Relaxed structures from a DFT study of Fe on B's site at the B core of the 90° Shockley partial in BAs (F-43m)

They can include metastable forms and reference structures, such as a clean host or a free molecule. Learned potentials proposed many of the starting structures, and made any amorphous part.

The defect in the dipole's cell (As288B287Fe, charge -1, net moment 4 μB), relaxed in r2SCAN:
576
Lattice="16.5858 -16.6472 0.0114 18.557 16.6472 -0.0169 0 0 13.5337" pbc="T T T"
As 17.319 -14.203 0.023
B 19.227 -13.487 0.021
As 13.286 -11.449 0.02
As 19.146 -11.418 0.015
B 15.238 -10.742 0.02
B 21.06 -10.693 0.008
As 9.287 -8.675 0.023
As 15.208 -8.661 0.017
As 21.037 -8.643 0.007
B 11.267 -7.972 0.008
B 17.165 -7.967 0.015
As 17.189 -5.891 0.015
As 22.987 -5.919 0.003
B 24.93 -5.269 0.02
B 13.287 -5.189 0.015
B 19.149 -5.2 0.011
B 7.282 -5.112 0.025
As 24.96 -3.224 0.025
As 30.636 -3.22 -0.002
As 13.38 -3.105 0.013
As 19.234 -3.127 0.013
As 7.102 -2.987 0.039
B 3.197 -2.421 0.028
B 15.38 -2.424 0.013
B 21.198 -2.442 0.005
Fe 9.287 -2.124 0.045
As 15.579 -0.347 0.022
B 17.559 0.349 0.007
B 0.979 0.357 0.034
As 17.791 2.422 0.009
As 29.993 2.369 0.017
As 12.05 2.513 0.011
B 25.815 3.002 0.025
B 19.781 3.119 0.008
B 31.933 3.122 0.012
B 13.989 3.158 0.004
As 25.846 5.127 0.013
As 14.068 5.213 0.004
As 19.889 5.195 0.008
B 27.839 5.844 0.007
B 16.014 5.895 0.004
B 21.874 5.881 0.011
As 16.048 7.957 0.004
As 21.91 7.97 0.01
B 12.188 8.634 0.009
B 17.99 8.657 0.004
B 23.883 8.671 0.015
As 12.181 10.674 0.024
As 17.973 10.729 0.002
As 23.874 10.779 0.012
B 14.101 11.375 -0.006
B 19.91 11.434 0.004
As 19.826 13.511 0.004
B 15.935 14.179 -0.005
B 26.892 -2.594 0.084
As 2.974 -0.329 0.062
B 6.632 0.496 0.051
As 27.11 -0.592 0.317
B 11.594 0.503 0.263
B 9.93 0.458 0.93
As 9.298 2.508 1.51
As 29.455 -0.537 1.57
B 7.356 5.97 1.64
As 14.404 -14.219 1.712
B 16.328 -13.502 1.715
As 16.235 -11.431 1.71
As 22.027 -11.378 1.695
B 12.258 -10.791 1.711
B 18.169 -10.728 1.707
As 12.244 -8.683 1.709
As 18.139 -8.658 1.705
As 23.931 -8.647 1.676
B 8.296 -7.955 1.715
B 14.22 -7.978 1.712
B 20.079 -7.958 1.701
B 25.875 -8.007 1.692
As 25.875 -5.979 1.701
As 14.246 -5.886 1.715
As 20.099 -5.895 1.702
As 8.312 -5.824 1.711
B 27.803 -5.317 1.744
B 10.34 -5.203 1.716
B 16.225 -5.199 1.711
B 22.047 -5.217 1.696
As 22.115 -3.151 1.698
As 4.207 -3.092 1.739
As 16.313 -3.119 1.716
B 29.696 -2.564 1.693
B 24.064 -2.492 1.709
B 12.468 -2.405 1.732
B 18.294 -2.427 1.706
As 18.47 -0.352 1.704
As 24.204 -0.405 1.68
B 20.456 0.342 1.683
B 33.229 0.343 1.688
B 14.691 0.352 1.725
As 14.894 2.428 1.7
As 20.735 2.412 1.697
As 3.623 2.466 1.707
B 28.869 2.973 1.703
B 16.857 3.121 1.701
B 22.772 3.081 1.697
B 5.492 3.222 1.692
B 11.159 3.264 1.67
As 28.827 5.113 1.698
As 16.961 5.193 1.697
As 22.855 5.17 1.701
As 11.191 5.282 1.683
B 24.859 5.834 1.715
B 13.131 5.918 1.692
B 18.924 5.89 1.698
As 13.152 7.959 1.699
As 18.964 7.966 1.697
As 24.882 7.959 1.705
B 15.084 8.649 1.695
B 20.923 8.665 1.699
As 15.068 10.707 1.694
As 20.908 10.749 1.698
B 16.989 11.416 1.693
B 22.862 11.468 1.703
As 16.912 13.485 1.688
B 18.82 14.199 1.694
As 18.61 16.291 1.699
As 27.798 -3.287 1.776
As 10.468 -3.142 1.752
B 6.14 -2.342 1.756
As 12.729 -0.317 1.764
B 3.944 0.389 1.768
As 26.731 2.302 1.76
As 6.003 -0.239 1.857
B 26.166 0.276 1.886
As 9.843 -0.279 3.022
B 8.338 3.27 3.24
B 9.442 -2.338 3.333
B 30.269 0.302 3.318
As 8.326 5.295 3.305
As 17.324 -14.204 3.406
B 19.231 -13.486 3.407
As 13.283 -11.456 3.402
As 19.147 -11.421 3.399
B 15.237 -10.748 3.401
B 21.064 -10.709 3.393
As 9.284 -8.686 3.406
As 15.209 -8.668 3.401
As 21.037 -8.657 3.391
B 11.268 -7.99 3.415
B 17.165 -7.971 3.398
B 22.97 -7.978 3.374
As 11.29 -5.893 3.413
As 17.191 -5.896 3.399
As 22.977 -5.94 3.385
B 24.918 -5.316 3.386
B 13.278 -5.183 3.418
B 19.149 -5.201 3.394
B 7.313 -5.106 3.406
As 24.932 -3.296 3.391
As 30.635 -3.208 3.4
As 13.372 -3.087 3.441
As 19.233 -3.13 3.394
As 7.297 -2.971 3.394
B 3.172 -2.43 3.415
B 15.377 -2.418 3.425
B 21.193 -2.444 3.389
As 21.345 -0.368 3.379
As 32.287 -0.382 3.354
As 2.957 -0.337 3.416
As 15.553 -0.341 3.445
B 23.296 0.301 3.354
B 0.985 0.357 3.394
B 11.783 0.378 3.428
B 17.556 0.351 3.417
As 17.793 2.423 3.395
As 23.71 2.361 3.415
As 29.969 2.375 3.376
As 12.018 2.462 3.364
As 6.454 2.565 3.388
B 13.968 3.131 3.386
B 19.785 3.117 3.39
B 31.925 3.113 3.38
As 25.842 5.123 3.431
As 14.058 5.197 3.384
As 19.891 5.195 3.389
B 27.838 5.834 3.398
B 16.007 5.885 3.387
B 21.877 5.882 3.39
B 10.247 5.957 3.368
As 16.044 7.95 3.386
As 10.251 7.984 3.381
As 21.914 7.974 3.389
B 12.193 8.632 3.394
B 17.986 8.652 3.388
B 23.891 8.676 3.393
As 12.187 10.667 3.41
As 17.969 10.724 3.385
As 23.889 10.789 3.389
B 14.1 11.383 3.392
B 19.904 11.427 3.388
As 19.812 13.502 3.39
B 15.934 14.18 3.378
B 26.83 -2.596 3.484
B 25.811 3.001 3.466
B 6.91 0.568 3.681
As 26.528 -0.592 3.758
B 8.559 0.544 4.383
As 24.24 -0.559 4.931
As 9.181 2.511 4.914
As 29.49 -0.413 5.047
B 7.367 5.954 5.024
As 14.391 -14.224 5.092
B 16.321 -13.509 5.096
As 16.231 -11.436 5.094
As 22.032 -11.383 5.087
B 12.286 -10.766 5.099
B 18.166 -10.734 5.09
As 12.264 -8.68 5.097
As 18.136 -8.664 5.089
As 23.937 -8.652 5.06
B 8.291 -7.968 5.098
B 14.23 -7.973 5.095
B 20.075 -7.965 5.082
B 25.874 -7.991 5.081
As 25.876 -5.958 5.091
As 14.257 -5.888 5.098
As 20.094 -5.907 5.084
As 8.294 -5.845 5.096
B 27.811 -5.309 5.112
B 16.235 -5.199 5.094
B 22.038 -5.237 5.076
B 10.286 -5.144 5.087
As 27.799 -3.276 5.141
As 22.094 -3.187 5.078
As 4.219 -3.119 5.089
As 16.334 -3.122 5.099
As 10.301 -3.024 5.082
B 24.033 -2.574 5.071
B 29.662 -2.509 5.08
B 6.16 -2.37 5.087
B 12.356 -2.362 5.13
B 18.312 -2.426 5.092
As 18.496 -0.351 5.097
B 20.474 0.347 5.081
B 33.226 0.341 5.054
B 3.837 0.374 5.117
B 14.575 0.365 5.145
As 26.984 2.341 5.15
As 14.879 2.433 5.089
As 20.73 2.417 5.086
As 3.629 2.463 5.085
B 16.854 3.119 5.084
B 22.749 3.097 5.087
B 28.952 3.08 5.093
B 5.511 3.221 5.086
B 11.121 3.166 5.05
As 11.171 5.226 5.056
As 16.959 5.193 5.081
As 22.847 5.18 5.087
As 28.878 5.168 5.086
B 13.117 5.892 5.075
B 18.924 5.886 5.081
B 24.846 5.856 5.1
As 13.145 7.942 5.081
As 18.963 7.962 5.08
As 24.873 7.965 5.089
B 15.082 8.634 5.077
B 20.922 8.657 5.081
As 15.071 10.69 5.075
As 20.904 10.739 5.078
B 16.989 11.414 5.076
B 22.856 11.445 5.08
As 16.915 13.487 5.073
B 18.826 14.199 5.079
As 18.627 16.291 5.066
As 5.791 -0.285 5.163
As 12.494 -0.272 5.236
B 27.533 0.297 5.278
As 8.67 -0.275 6.401
B 8.339 3.255 6.648
B 9.142 -2.338 6.685
As 21.439 -0.376 6.736
B 23.487 0.303 6.714
B 30.405 0.296 6.725
As 23.755 2.371 6.749
As 8.318 5.282 6.709
B 10.246 5.943 6.745
As 17.323 -14.206 6.788
B 19.232 -13.492 6.785
As 13.289 -11.456 6.789
As 19.15 -11.421 6.78
B 15.24 -10.745 6.787
B 21.064 -10.694 6.771
As 9.285 -8.68 6.791
As 15.212 -8.666 6.786
As 21.041 -8.643 6.772
B 11.263 -7.974 6.78
B 17.168 -7.968 6.782
B 22.978 -7.96 6.755
As 11.282 -5.867 6.769
As 17.196 -5.894 6.783
As 22.993 -5.912 6.768
B 24.938 -5.259 6.782
B 7.26 -5.169 6.788
B 13.277 -5.183 6.783
B 19.156 -5.199 6.778
As 24.972 -3.208 6.793
As 30.638 -3.225 6.759
As 7.191 -3.077 6.782
As 13.361 -3.095 6.783
As 19.249 -3.126 6.779
B 3.212 -2.427 6.795
B 15.375 -2.419 6.781
B 21.215 -2.446 6.771
As 32.349 -0.379 6.752
As 2.981 -0.336 6.828
As 15.577 -0.344 6.791
B 17.563 0.35 6.777
B 0.984 0.354 6.799
B 6.734 0.397 6.832
As 17.792 2.422 6.777
As 29.993 2.369 6.783
As 6.482 2.493 6.764
As 12.058 2.546 6.785
B 25.826 3.014 6.794
B 19.783 3.117 6.777
B 31.935 3.118 6.779
B 13.995 3.172 6.773
As 25.849 5.132 6.781
As 14.073 5.222 6.772
As 19.888 5.192 6.776
B 27.841 5.844 6.775
B 16.016 5.901 6.771
B 21.872 5.876 6.779
As 10.25 7.974 6.755
As 16.05 7.961 6.771
As 21.906 7.962 6.777
B 12.191 8.631 6.773
B 17.992 8.659 6.771
B 23.876 8.656 6.781
As 12.184 10.668 6.787
As 17.974 10.73 6.769
As 23.86 10.754 6.777
B 14.103 11.371 6.759
B 19.912 11.432 6.771
As 19.833 13.508 6.771
B 15.935 14.177 6.759
B 26.913 -2.586 6.855
As 27.211 -0.585 7.115
B 11.601 0.562 7.058
B 9.947 0.56 7.752
As 29.478 -0.555 8.329
As 9.319 2.54 8.281
As 22.032 -11.384 8.45
As 23.931 -8.643 8.44
B 10.291 -5.128 8.431
As 10.315 -3.009 8.362
B 20.5 0.341 8.447
B 5.5 3.212 8.438
B 11.171 3.301 8.445
B 7.356 5.975 8.399
As 14.404 -14.221 8.478
B 16.328 -13.503 8.478
As 16.236 -11.432 8.476
B 12.26 -10.791 8.477
B 18.17 -10.728 8.471
As 12.245 -8.683 8.472
As 18.142 -8.658 8.47
B 8.294 -7.959 8.485
B 14.221 -7.977 8.475
B 20.082 -7.955 8.465
B 25.874 -8.002 8.458
As 25.875 -5.972 8.47
As 14.248 -5.885 8.475
As 20.106 -5.893 8.468
As 8.296 -5.832 8.477
B 27.809 -5.329 8.504
B 16.23 -5.198 8.472
B 22.055 -5.213 8.463
As 27.808 -3.307 8.544
As 4.24 -3.099 8.492
As 16.329 -3.117 8.47
As 22.129 -3.146 8.469
B 29.702 -2.581 8.459
B 24.08 -2.486 8.482
B 6.202 -2.359 8.512
B 12.408 -2.36 8.454
B 18.31 -2.426 8.466
As 18.496 -0.353 8.462
As 24.256 -0.402 8.466
As 12.729 -0.288 8.531
B 33.228 0.342 8.452
B 3.949 0.381 8.527
B 14.696 0.361 8.492
As 26.743 2.313 8.529
As 14.897 2.437 8.467
As 20.748 2.411 8.461
As 3.629 2.461 8.467
B 28.87 2.978 8.471
B 16.86 3.125 8.469
B 22.785 3.074 8.466
As 28.829 5.117 8.466
As 16.962 5.196 8.464
As 22.86 5.167 8.467
As 11.2 5.305 8.454
B 24.861 5.835 8.484
B 13.139 5.931 8.461
B 18.925 5.891 8.465
As 13.157 7.967 8.467
As 18.964 7.967 8.464
As 24.88 7.958 8.474
B 15.088 8.654 8.463
B 20.924 8.664 8.466
As 15.07 10.709 8.462
As 20.91 10.748 8.466
B 16.991 11.417 8.46
B 22.864 11.46 8.47
As 16.912 13.484 8.452
B 18.819 14.199 8.456
As 18.608 16.29 8.461
As 6.011 -0.258 8.616
B 26.225 0.282 8.655
As 9.842 -0.236 9.79
B 8.327 3.295 9.99
B 21.063 -10.705 10.149
B 22.971 -7.974 10.14
As 11.28 -5.848 10.142
B 9.44 -2.299 10.063
As 32.284 -0.383 10.117
B 30.257 0.304 10.092
As 29.966 2.377 10.145
As 12.022 2.476 10.133
As 6.441 2.588 10.142
B 31.924 3.112 10.146
As 8.322 5.313 10.07
B 10.247 5.968 10.137
As 19.814 13.503 10.145
B 15.935 14.179 10.144
As 17.322 -14.203 10.168
B 19.227 -13.483 10.165
As 13.283 -11.455 10.167
As 19.146 -11.419 10.161
B 15.237 -10.747 10.166
As 9.285 -8.676 10.174
As 15.21 -8.666 10.165
As 21.038 -8.653 10.153
B 11.262 -7.963 10.156
B 17.167 -7.969 10.162
As 17.193 -5.894 10.162
As 22.98 -5.934 10.154
B 24.919 -5.303 10.157
B 13.278 -5.17 10.164
B 19.153 -5.199 10.159
B 7.315 -5.094 10.179
As 24.943 -3.277 10.169
As 30.637 -3.209 10.172
As 13.378 -3.076 10.154
As 19.242 -3.127 10.159
As 7.304 -2.957 10.187
B 26.852 -2.6 10.237
B 3.175 -2.429 10.164
B 15.384 -2.415 10.156
B 21.204 -2.44 10.159
As 21.38 -0.366 10.154
As 2.947 -0.336 10.17
As 15.568 -0.34 10.2
B 23.343 0.296 10.158
B 0.979 0.358 10.154
B 11.787 0.393 10.206
B 17.57 0.352 10.174
As 17.799 2.424 10.159
As 23.722 2.36 10.188
B 25.815 3.006 10.235
B 13.972 3.138 10.156
B 19.791 3.117 10.154
As 25.845 5.128 10.199
As 14.061 5.204 10.152
As 19.894 5.195 10.155
B 27.84 5.841 10.167
B 16.009 5.888 10.155
B 21.88 5.881 10.157
As 10.251 7.992 10.15
As 16.045 7.953 10.153
As 21.916 7.975 10.156
B 12.194 8.635 10.162
B 17.987 8.654 10.155
B 23.893 8.68 10.162
As 12.188 10.667 10.179
As 17.969 10.725 10.153
As 23.891 10.794 10.16
B 14.101 11.383 10.16
B 19.905 11.428 10.154
B 6.87 0.593 10.41
As 26.609 -0.596 10.465
B 8.51 0.604 11.082
As 10.439 -3.012 11.748
As 9.171 2.558 11.671
As 22.022 -11.366 11.847
As 23.935 -8.648 11.829
B 20.074 -7.965 11.848
B 22.036 -5.232 11.846
B 10.316 -5.126 11.835
As 4.194 -3.11 11.847
B 12.435 -2.373 11.847
As 24.271 -0.531 11.789
As 29.485 -0.411 11.828
B 20.471 0.347 11.844
B 33.221 0.342 11.823
As 3.612 2.475 11.846
B 16.857 3.119 11.849
B 5.489 3.247 11.838
B 11.121 3.17 11.818
As 11.172 5.232 11.825
As 16.961 5.193 11.847
B 13.117 5.895 11.844
B 18.926 5.887 11.847
B 7.363 5.958 11.791
As 18.964 7.963 11.846
B 15.082 8.636 11.845
B 20.923 8.659 11.848
As 15.07 10.692 11.844
As 20.906 10.742 11.846
B 16.989 11.415 11.843
B 22.857 11.455 11.847
As 16.916 13.489 11.839
B 18.827 14.201 11.841
As 18.624 16.293 11.831
As 14.389 -14.222 11.859
B 16.32 -13.508 11.861
As 16.23 -11.435 11.86
B 12.282 -10.756 11.859
B 18.166 -10.732 11.855
As 12.259 -8.663 11.851
As 18.135 -8.663 11.855
B 14.229 -7.967 11.855
B 25.873 -7.987 11.85
B 8.297 -7.946 11.868
As 25.873 -5.956 11.86
As 14.254 -5.882 11.853
As 20.094 -5.905 11.851
As 8.31 -5.809 11.867
B 27.809 -5.306 11.881
B 16.233 -5.197 11.854
As 27.798 -3.274 11.908
As 22.1 -3.18 11.851
As 16.327 -3.121 11.852
B 24.036 -2.55 11.85
B 29.661 -2.505 11.853
B 18.307 -2.426 11.851
B 6.109 -2.342 11.857
As 18.497 -0.351 11.858
As 5.743 -0.253 11.905
B 3.803 0.389 11.873
B 14.59 0.364 11.904
As 26.982 2.336 11.915
As 14.885 2.432 11.853
As 20.73 2.418 11.852
B 22.749 3.1 11.854
B 28.949 3.081 11.862
As 22.849 5.184 11.854
As 28.878 5.17 11.853
B 24.848 5.862 11.868
As 13.145 7.946 11.851
As 24.879 7.976 11.858
As 12.525 -0.285 11.986
B 27.532 0.297 12.031
As 8.487 -0.079 13.057
B 8.322 3.257 13.418
B 22.974 -7.964 13.525
As 11.295 -5.868 13.533
As 21.396 -0.368 13.521
As 32.344 -0.377 13.523
B 23.398 0.301 13.492
B 30.402 0.298 13.503
As 23.731 2.365 13.522
As 6.436 2.552 13.526
As 8.314 5.286 13.481
B 10.244 5.94 13.514
As 10.25 7.973 13.523
